Crystal, Space group, System, Theory, Remark, Result
GaZr3Hf2, P4/mmm, -, PET-OMat-S (machine-learned potential), -, c44 64.39 GPa; Poisson's ratio (Hill) 0.325; longitudinal wave velocity of the polycrystalline aggregate 3.985 km/s; transverse elastic wave velocity in the polycrystal 2.029 km/s; θD from the mean sound velocity 242.7 K
W2MoN6, C222, at 1 GPa, PET-OMat-S (machine-learned potential), -, mean atomic volume 20.9 Å3/atom
BiInRb2I6, R3, at 1 GPa, LDA, -, mean atomic volume 41.2 Å3/atom
BiBa2SbO5, P2_1, -, r2SCAN+D4, -, me* 0.60 m0
InNb5, P-62m, on the lattice of Zr5In, GGA-PBEsol, -, (ρλ)_c 11.31 10⁻¹⁶ Ω m²
BiSbOS2, P4/nmm, "+3% biaxial strain in the (001) plane, other dimensions held", HISS+SOC, -, calculated smallest valence-to-conduction band gap at the same k-point 0.693 eV
ZrKCsF6, P312, -3% biaxial strain in the (10-10) plane, TASK, -, calculated smallest valence-to-conduction band gap at the same k-point 8.789 eV
Al2Ga2AsSb3, P3m1, +1% biaxial strain in the (11-20) plane, r²SCAN, -, length of lattice vector a 4.287 Å; lattice parameter c 14.21 Å; theoretical density 4.687 g/cc; nearest-neighbor distance averaged over all atoms 2.596 Å; distance from aluminum to the closest atom in its first coordination shell 2.643 Å; largest Al–ligand distance in the first coordination shell 2.697 Å
Fe2GaAl, I4/mmm, -, MACE-MPA-0 (machine-learned potential), -, mean atomic volume 12.1 Å3/atom
SnAu4, I-42m, -, HSE, -, density of states within about 0.4 eV of the Fermi energy 0.184 states/eV per atom; highest Gamma-point phonon wavenumber of the calculated cell 175.0 cm^-1
GaInPt5, P4/mmm, -, PET-MAD-S 1.6 (machine-learned potential), without LO-TO splitting, top zone-centre optical mode 237 cm^-1
Pd3In, Pm-3m, -, rev-vdW-DF2, doubtful, average electron speed at the Fermi level 3.423 10⁵ m/s